SrMn2Ge (Pmmn) was studied in DFT-r2SCAN, where its total magnetic moment per atom equals 0.09 Bohr magnetons per atom. Within DFT-r2SCAN, Rb3BaNi2Ir2O12 (R3m) (remark: the magnetic order is undecided) is found to have a largest site-resolved magnetic moment of 1.78 μ_B, a volume magnetization μ_0M of 0.30 T, a magnitude of the spin polarisation P at the Fermi energy of 100 % and a magnetic energy difference ΔE = E_other − E_FM (lowest-energy other order) of 2 meV per magnetic atom.